formula & case & method & remark & polar displacement ratio u_mid/u_bulk (mid-film component along u_bulk) [%] & magnitude of the in-plane relative cation–anion displacement in the middle of the slab [Å] & cation off-centring towards the positive face, measured relative to the anions at the film centre [Å] \\
\hline
isolated slab with 8 metal-atom layers built from bulk ferroelectric Pca21 ZrO2 in the (011) orientation & polar axis c, with 1 × (O²⁻ added on the positive face and O²⁻ taken off on the negative face) per 38 Å² cell & r2SCAN+rVV10 & not checked against measurements; it may have no barrier to the lower form; only metastable & 176 & 0.328 & 0.393 \\
isolated slab with 8 metal-atom layers built from bulk ferroelectric Pca21 Hf0.5Zr0.5O2 in the (101) orientation & polar axis c, Hf and Zr in alternate planes, with 1 × (O²⁻ added on the positive face and O²⁻ taken off on the negative face) per 37 Å² cell & r2SCAN+rVV10 & not checked against measurements; it may have no barrier to the lower form; only metastable & 157 & 0.274 & 0.373 \\
isolated slab with 8 metal-atom layers built from bulk ferroelectric Pca21 HfO2 in the (101) orientation & polar axis c, with 1 × (O replaced by N on the positive face and H⁺ added on the negative face) per 36 Å² cell & r2SCAN+rVV10 & not checked against measurements & 101 & 0.195 & 0.213 \\
unsupported w-ZnO(0001) film (P6_3mc, 7 cation layers) & bare & r2SCAN+rVV10 & not checked against measurements & 78 & 0.000 & 0.485 \\
unsupported w-AlN(0001) film (P6_3mc, 6 cation layers) & 2×2 cell, with 4 × (OH⁻ added on the positive face and H⁺ added on the negative face) per 33 Å² cell & r2SCAN+rVV10 & not checked against measurements & 112 & 0.000 & 0.661 \\
a free-standing (0001) film of 3 cation layers cut from wurtzite (P63mc) GaN & 2×2 cell, with 1 × (N³⁻ added on the positive face and N³⁻ taken off on the negative face) per 35 Å² cell & r2SCAN+rVV10 & not checked against measurements & 95 & 0.004 & 0.607 \\